Calculated properties

We ran TM on CaAu2Si2 (100) (space group I4/mmm) (8.6 Å film) (remark: doubtful: it includes the strain energy of another functional's geometry) and found that its surface energy is 1.16 J/m2.
When Sn5S6 (010) (space group C2/m) (11.2 Å film) is calculated with HSE06, the surface energy is 0.37 J/m2.